Calculated properties

When TiPtSiGe(0 1 0) (Pmc2_1) (13.1 Å thick) is calculated with PET-OMAD-S (machine-learned potential), the surface formation energy is 1.61 J m⁻².
We ran DFT (PBEsol) on HfTi2(1 0 0) (C2/m) (9.7 Å thick) and found that its mean nearest-neighbour (NN) spacing is 2.743 Å, its film thickness (nucleus to nucleus) is 7.520 Å and its shortest interatomic distance is 2.651 Å.